{"compound": "V_Ga near the interface of Al2O3 with the (0001) face of GaN", "system": "Al2O3/GaN interface 1, gallium-polar (0001) orientation of the GaN, 3.4 Å into the GaN", "method": "HISS", "remark": "one site in one model; shallow levels aren't counted; the defect moves or rebonds away from this site; includes a wider rearrangement of the stack", "most stable defect charge state with the Fermi energy at the valence-band maximum of GaN [e]": 4, "most stable defect charge when the Fermi energy is at the bottom of the GaN conduction band [e]": -3}
{"compound": "interface-adjacent H interstitial in the HfO2/GaN(0001) heterostructure", "system": "4.6 Å into amorphous HfO2 from interface 2, N face (000-1) of GaN against HfO2, bonded to 1 O at charge +1 and to 3 Hf at charge -1", "method": "TASK", "remark": "one site in one model; shallow levels aren't counted", "most stable defect charge state with the Fermi energy at the valence-band maximum of GaN [e]": 1, "most stable defect charge when the Fermi energy is at the bottom of the GaN conduction band [e]": -1}
{"compound": "an N vacancy with added F near the interface of Al2SiO5 on GaN(0001)", "system": "0.8 Å into the GaN from interface 2, the N face, (000-1), of GaN against Al2SiO5", "method": "TASK", "remark": "one site in one model; shallow levels aren't counted; includes a wider rearrangement of the stack; its depth differs with its charge", "most stable defect charge state with the Fermi energy at the valence-band maximum of GaN [e]": 2, "most stable defect charge when the Fermi energy is at the bottom of the GaN conduction band [e]": 0.00}
{"compound": "Si on N's site with added H near the interface of Si3N4 on the polar faces of GaN", "system": "Si3N4/GaN interface 1, gallium-polar (0001) orientation of the GaN, 3.9 Å into the GaN", "method": "TASK", "remark": "one site in one model; shallow levels aren't counted; includes a wider rearrangement of the stack; its depth differs with its charge", "most stable defect charge state with the Fermi energy at the valence-band maximum of GaN [e]": 4, "most stable defect charge when the Fermi energy is at the bottom of the GaN conduction band [e]": 0.00}